When TlAgO2 [R-3m] is calculated with hybrid DFT (HSE06), the formation energy is -0.41 eV/atom.
When Ca2Ir3Al9 [Cmcm] is calculated with DFT (r2SCAN), the formation energy is -0.81 eV/atom.
We ran DFT (r2SCAN) on HfGeO4 [I4_1/amd] and found that its formation energy is -2.81 eV/atom.
When AgGe63 [P-43m] is calculated with DFT (r2SCAN), the formation energy is 0.03 eV/atom.
We ran HSEsol on Ag2GaBSe4 [I-4] and found that its formation energy is -0.36 eV/atom.
We ran hybrid DFT (HSE06) on Rb2Ca2O3 [P21/c] and found that its formation energy is -2.03 eV/atom.
We ran r2SCANh on ZrTe8Se7O32 [P1] (no spin) and found that its formation energy is -1.05 eV/atom.
We ran DFT (r2SCAN) on ScZn11Al [Imm2] and found that its formation energy is -0.16 eV/atom.
We ran r2SCAN+rVV10 on Pd2BiSe [P-6m2] and found that its formation energy is -0.31 eV/atom.
When paramontroseite VO2 [Pnma] is calculated with DFT (r2SCAN), the formation energy is -2.57 eV/atom. Experimentally, VO2 (P21/c) has a formation enthalpy of -172 kcal/mol (298 K).
When YAu2Si2 [I4/mmm] is calculated with DFT (PBEsol), the formation energy is -0.65 eV/atom.
When Hg3BeS4 [I-42m] is calculated with r2SCAN+rVV10, the formation energy is -0.44 eV/atom.